Calculations on NbVN2 (P3m1) (under uniaxial strain of +1% in the [1-100] direction) with PET-MAD-S 1.6 (machine-learned potential) yield an energy difference ΔE with respect to the unstrained lattice of 0.357 meV per atom and a σ_uniaxial (tensile > 0) of 1.140 GPa.